low-density a-InGaZnO4 (ρ = 5.53 g/cm³), In atom (neighbours O at 2.08, 2.13, 2.13, 2.22 and 2.39 Å; nearest metal Zn at 3.13 Å; 2.81 Å from the defect) at an O vacancy holding one H (charge 0; as H on metal; the missing O was bonded to 3 In and 1 Ga; nearest metals In at 1.9 Å, Zn at 2.1 Å, In at 2.3 Å, Ga at 3.0 Å and Ga at 3.5 Å) / LAK on r²SCAN geometries (remark: a learned potential made the glass; this form is never the stable one in HSE06) / integrated s spin density within the atom's PAW sphere 0.010 electrons / np↑ − np↓ within the atomic PAW sphere 0.006 electrons / atomic d spin population ρd within the PAW radius 0.001 electrons